{"formula": "Ag5F8Na", "sg": "#5", "xc": "r²SCAN", "electron effective mass m* [m_e]": 9.20}
{"formula": "betaI-CoLi2O4Si", "xc": "r2SCAN+U", "electron effective mass m* [m_e]": 42.00}
{"formula": "Br6RbVY", "sg": "#163", "xc": "r2SCAN+U+rVV10", "electron effective mass m* [m_e]": 10.00}
{"formula": "CsTl2In3Br6", "sg": "C2/m", "xc": "r2SCAN+rVV10", "electron effective mass m* [m_e]": 0.39}
{"formula": "Ca2Cs3S6U", "sg": "#12", "xc": "r2SCAN+rVV10", "electron effective mass m* [m_e]": 6.30}
{"formula": "HfLaNO2", "sg": "#24", "xc": "r²SCAN", "electron effective mass m* [m_e]": 0.71}
{"formula": "BaCe2N4Zn", "sg": "#63", "xc": "r²SCAN", "electron effective mass m* [m_e]": 7.30}
{"formula": "CsAgSrCl4", "sg": "P21/m", "xc": "r2SCAN+rVV10", "electron effective mass m* [m_e]": 0.47}
{"formula": "BCa3O3Sb", "sg": "#194", "xc": "r²SCAN", "electron effective mass m* [m_e]": 0.77}
{"formula": "AsAuO8P2", "sg": "#12", "xc": "r²SCAN", "electron effective mass m* [m_e]": 0.84}
{"formula": "Br3Cs6FH2", "sg": "#12", "xc": "r2SCAN+rVV10", "electron effective mass m* [m_e]": 0.65}
{"formula": "AgO8TeZr2", "sg": "#12", "xc": "r²SCAN", "electron effective mass m* [m_e]": 2.90}